At the r2SCAN level, gallium on the aluminum site (Ga_Al) (site 2 of 3) in hexagonal intermetallic MoAl5 (#182) (on 1 of 30 sublattice sites) shows a lattice parameter a of 4.873 Å, a lattice parameter c of 8.820 Å, an average bond length at the dopant site (12 nearest neighbors) of 2.783 Å and a volume change per atom of 0.077 %.

At the HSE06 level, phosphorus on the selenium site (P_Se) in hexagonal ordered In0.5Ga0.5S0.5Se0.5 (#187) (on 1 of 8 sublattice sites) (remark: doubtful) shows a M_tot per cell of 0.500 μB and a max. atomic spin moment ms of 0.117 μB.

At the PBEsol level, a (001) slab of anticotunnite sodium sulfide (16.6 Å thick) shows an ionization potential of 3.94 eV.

At the PET-OMAD-S (machine-learned potential) level, monoclinic ordered Ge0.5Sn1.5SiN4 (#6) (remark: doubtful: the cell and its end members may not have kept one structure) shows a GeSi5N8–GeSn5N8 mixing energy (Pm endmembers as reference) of 65.65 meV/atom.

At the PBEsol level, a (11-20) slab of trigonal Al2GaPAs2 (#156) (4.0 Å thick) shows an electron affinity χ of 3.80 eV.

At the LDA level, the (11-20) surface of RbLaF4 (R-3m) (8.3 Å film) shows an ionization potential of 7.29 eV.

At the PBE level, a (100) slab of manganese aluminum boride MAB phase (7.2 Å thick) shows a surface energy per unit area of 3.13 J m-2.

According to PBE, a (11-20) slab of rhombohedral ordered In0.4Ga0.4Al0.2As (#160) (8.4 Å thick) has a ⟨dNN⟩ of 2.524 Å, a film thickness (nucleus to nucleus) of 7.269 Å and a shortest interatomic distance d_min of 2.453 Å.

According to PBE, a (0001) surface slab of Zr3CN (thickness ≈ 10 Å) has a density of states within about 0.2 eV of the Fermi energy of 0.729 states/eV per atom.

According to PBEsol, trigonal strontium tantalum niobium oxide (Sr5Ta2Nb2O15) (#164) has a hole effective mass (harmonic mean over directions) of 1.412 mₑ, a modulus of rigidity (Hill average) of 52.78 GPa, a Young's modulus (Voigt–Reuss–Hill average) of 139.7 GPa, a single-crystal elastic constant C11 of 249.1 GPa, a single-crystal elastic constant C12 of 89.59 GPa and a single-crystal elastic constant C13 of 79.40 GPa.

At the SevenNet-l3i5 (machine-learned potential) level, the (010) surface of FeSbS (P21/c) (8.8 Å film) shows a surface energy per unit area of 0.66 J m-2.

At the PET-OMat-S (machine-learned potential) level, a (100) slab of tetragonal ordered PbTe0.25S0.25Se0.5 (#139) (12.3 Å thick) shows a surface energy per unit area of 0.09 J m-2.

According to PBEsol, tetragonal HfCaO2Te (#107) (remark: doubtful: it includes the strain energy of another functional's geometry) has an E_form of -2.61 eV/atom.

At the r2SCAN level, rhombohedral CsBiF6 (cesium hexafluorobismuthate) (#148) shows a calculated bandgap energy of 3.77 eV.

According to r²SCAN+SOC, rocksalt thorium monosulfide has a calculated bandgap energy of 0.00 eV. As measured, ThS (Fm-3m) has a band gap of 0 eV (a metal, no gap).

At the rev-vdW-DF2 level, neutral molybdenum on the selenium site (Mo_Se) (site 2 of 3) in trigonal MoTaSe3Te (#156) (24 atoms/cell) shows a density of states within about 0.4 eV of the Fermi energy of 0.304 states/eV per atom.